{"formula": "AlCl3 adsorbed on α-cristobalite SiO2(101) with 4.9 NH2 per nm²", "case": "coverage 0.61 per nm², intact", "xc": "ωB97M-V//r2SCAN+rVV10", "remark": "not checked against measurements; counts from the monomer, though the vapour can be largely dimers; the surface is metastable, as it has a lower form", "adsorption energy (negative if bound) [eV]": -2.30}
{"formula": "MoF6 on the hydroxylated (-111) facet of monoclinic-phase HfO2 bearing both terminal (2.3 nm⁻²) and bridging (2.3 nm⁻²) OH", "case": "not dissociated, surface concentration 0.76E14 cm-2", "xc": "RPA+rSE@PBEsol//r2SCAN+rVV10", "remark": "not checked against measurements; partly dissociated, with a bond stretched by over 18%", "adsorption energy (negative if bound) [eV]": -2.44}
{"formula": "atomic H adsorbed on Si(100)-(2×1), with one OH and one H on each dimer, and every OH on the same side of the row", "case": "adsorbate surface density 0.85 × 10¹⁸ m⁻²", "xc": "ωB97M-V//r2SCAN+rVV10", "remark": "not checked against measurements; a bond of the surface opens", "adsorption energy (negative if bound) [eV]": -1.25, "energy of adsorption from half an isolated H2 molecule [eV]": 1.11}
{"formula": "adsorbed SiH3Cl on hydroxylated alpha-Al2O3(0001), 15.3 bridging OH/nm²", "case": "not dissociated, surface concentration 0.73E14 cm-2", "xc": "rev-vdW-DF2//r2SCAN+rVV10", "remark": "not checked against measurements", "adsorption energy (negative if bound) [eV]": -0.40}